First-principles data

Within GGA-PBEsol, the Co3 W1(100) surface (I4/mmm) (7.1 Å film) is found to have a surface formation energy of 3.53 J/m^2.

Within HSE, neutral chromium on the cobalt site (Cr_Co) in Co1 Cr1 Mg1 S4 (Imma) (28-atom cell, from the pure elements) (remark: doubtful: it includes the strain energy of another functional's geometry) is found to have an energy of formation of -1.43 eV.

Within GGA-PBEsol, a thin film exposing the (11-20) face of Cu1 Ga1 Mn1 (about 8 Å thick, with Ni for the outermost Cu) is found to have a net spin moment of 1.16 μB/atom.

Within r²SCAN, the Ni4 Zn1(101) surface (I4/m) (8.9 Å film) is found to have a net spin moment of 0.49 μB/atom.

Within BEEF-vdW, the Au1 C2 K1(110) surface (P4/mmm) (6.0 Å film) is found to have a surface formation energy of 0.20 J/m^2.

Within HSE, a copper substitutional on gold (Cu_Au) in Au2 In1 (I4/mmm) (1 in 18) is found to have an electronic DOS in a window of about ±0.4 eV centered on the Fermi energy of 0.291 states/eV per atom.

Within GGA-PBEsol, the Fe1 Ir4 Ru1(110) surface (Pmmm) (8.7 Å film) is found to have an electronic DOS in a window of about ±0.2 eV centered on the Fermi energy of 1.178 states/eV per atom, a spin polarization near EF of -9.12 % and a largest atomic spin magnetic moment of 2.728 μB.

Within HISS, the Hf2 Mo1 N2 Ti1(010) surface (Amm2) (3.7 Å film) is found to have a calculated electronic band gap of 0.00 eV.